{"compound": "Ti2PdPtZn4", "space_group": "P-4m2, tetragonal", "method": "r²SCAN", "interband ε2 (0.5 eV)": 1.5, "interband ε2 (0.75 eV)": 3.0, "interband ε2 (1 eV)": 49, "interband ε2 (1.25 eV)": 50, "interband ε2 (1.5 eV)": 35, "interband ε2 (2 eV)": 18}
{"compound": "SrYAu2Ga2", "space_group": "P-3m1, trigonal", "method": "r²SCAN", "interband ε2 (0.5 eV)": 23, "interband ε2 (0.75 eV)": 11, "interband ε2 (1 eV)": 14, "interband ε2 (1.25 eV)": 17, "interband ε2 (1.5 eV)": 25, "interband ε2 (2 eV)": 15}
{"compound": "Pd8P2Te", "space_group": "C2/m, monoclinic", "method": "r²SCAN", "interband ε2 (3 eV)": 12, "interband ε2 (5 eV)": 6.3}
{"compound": "Hf6O", "space_group": "R-3, rhombohedral", "method": "r²SCAN", "interband ε2 (3 eV)": 18, "interband ε2 (5 eV)": 6.7}
{"compound": "Sc7Rh2Te2", "space_group": "Imm2, orthorhombic", "method": "r²SCAN", "interband ε2 (0.5 eV)": 51, "interband ε2 (0.75 eV)": 40, "interband ε2 (1 eV)": 33, "interband ε2 (1.25 eV)": 25, "interband ε2 (1.5 eV)": 17, "interband ε2 (2 eV)": 12}
{"compound": "In2RhS4", "space_group": "Imma", "method": "r²SCAN", "interband ε2 (0.5 eV)": 12, "interband ε2 (0.75 eV)": 6.8, "interband ε2 (1 eV)": 9.5, "interband ε2 (1.25 eV)": 9.3, "interband ε2 (1.5 eV)": 4.4, "interband ε2 (2 eV)": 3.3}
{"compound": "Ba10Sb4O3", "space_group": "I4/mmm, tetragonal", "method": "r2SCAN+rVV10", "interband ε2 (0.5 eV)": 23, "interband ε2 (0.75 eV)": 9.5, "interband ε2 (1 eV)": 2.9, "interband ε2 (1.25 eV)": 0.89, "interband ε2 (1.5 eV)": 0.65, "interband ε2 (2 eV)": 2.6}
{"compound": "ScPd3In2", "space_group": "P-3m1", "method": "r²SCAN", "interband ε2 (0.5 eV)": 83, "interband ε2 (0.75 eV)": 36, "interband ε2 (1 eV)": 27, "interband ε2 (1.25 eV)": 17, "interband ε2 (1.5 eV)": 12, "interband ε2 (2 eV)": 9.4}
{"compound": "Nb5WMn4", "space_group": "P4/mmm, tetragonal", "method": "r²SCAN", "interband ε2 (0.5 eV)": 27, "interband ε2 (0.75 eV)": 26, "interband ε2 (1 eV)": 33, "interband ε2 (1.25 eV)": 35, "interband ε2 (1.5 eV)": 44, "interband ε2 (2 eV)": 39}
{"compound": "Y6RhCu5", "space_group": "Cmmm, orthorhombic", "method": "r²SCAN", "interband ε2 (0.5 eV)": 73, "interband ε2 (0.75 eV)": 34, "interband ε2 (1 eV)": 22, "interband ε2 (1.25 eV)": 14, "interband ε2 (1.5 eV)": 9.9, "interband ε2 (2 eV)": 6.7}
{"compound": "LaYZn2Ge2", "space_group": "P63/mmc", "method": "r²SCAN", "interband ε2 (3 eV)": 17, "interband ε2 (5 eV)": 11}
{"compound": "antiperovskite Fe3SnN", "space_group": "Pm-3m", "method": "r²SCAN", "interband ε2 (0.5 eV)": 52, "interband ε2 (0.75 eV)": 35, "interband ε2 (1 eV)": 29, "interband ε2 (1.25 eV)": 26, "interband ε2 (1.5 eV)": 31, "interband ε2 (2 eV)": 19}
{"compound": "CaNi2B2", "space_group": "C2/c", "method": "r²SCAN", "interband ε2 (3 eV)": 9.9, "interband ε2 (5 eV)": 4.8}
{"compound": "La3Cu4Ga7", "space_group": "C2/m, monoclinic", "method": "r²SCAN", "interband ε2 (3 eV)": 13, "interband ε2 (5 eV)": 8.7}
{"compound": "YScRuRh", "space_group": "P4mm, tetragonal", "method": "r²SCAN", "interband ε2 (3 eV)": 10, "interband ε2 (5 eV)": 10}
{"compound": "Pd7Cu2Au3", "space_group": "Fmmm, orthorhombic", "method": "r²SCAN", "interband ε2 (3 eV)": 10, "interband ε2 (5 eV)": 5.0}
{"compound": "TaNbZn", "space_group": "Cmmm, orthorhombic", "method": "r²SCAN", "interband ε2 (3 eV)": 21, "interband ε2 (5 eV)": 9.0}
{"compound": "MnPd6Al", "space_group": "P4/mmm, tetragonal", "method": "r²SCAN", "interband ε2 (3 eV)": 11, "interband ε2 (5 eV)": 5.6}
{"compound": "Nb12Zn3Al", "space_group": "Pmmm, orthorhombic", "method": "r²SCAN", "interband ε2 (0.5 eV)": 164, "interband ε2 (0.75 eV)": 66, "interband ε2 (1 eV)": 30, "interband ε2 (1.25 eV)": 32, "interband ε2 (1.5 eV)": 36, "interband ε2 (2 eV)": 25}
{"compound": "ScZrCS", "space_group": "P-3m1, trigonal", "method": "r²SCAN", "interband ε2 (0.5 eV)": 65, "interband ε2 (0.75 eV)": 14, "interband ε2 (1 eV)": 4.1, "interband ε2 (1.25 eV)": 4.2, "interband ε2 (1.5 eV)": 8.2, "interband ε2 (2 eV)": 9.6}
{"compound": "AuSn4Sb", "space_group": "Cmcm", "method": "r²SCAN", "interband ε2 (3 eV)": 11, "interband ε2 (5 eV)": 3.9}
{"compound": "Li4Pd3Si", "space_group": "R32, rhombohedral", "method": "r²SCAN", "interband ε2 (0.5 eV)": 67, "interband ε2 (0.75 eV)": 55, "interband ε2 (1 eV)": 32, "interband ε2 (1.25 eV)": 23, "interband ε2 (1.5 eV)": 16, "interband ε2 (2 eV)": 13}
{"compound": "YSc2ZnO", "space_group": "P4/mmm, tetragonal", "method": "r²SCAN", "interband ε2 (0.5 eV)": 5.9, "interband ε2 (0.75 eV)": 13, "interband ε2 (1 eV)": 17, "interband ε2 (1.25 eV)": 24, "interband ε2 (1.5 eV)": 21, "interband ε2 (2 eV)": 22}
{"compound": "ZrZnGe2", "space_group": "P4/nmm, tetragonal", "method": "r²SCAN", "interband ε2 (3 eV)": 20, "interband ε2 (5 eV)": 14}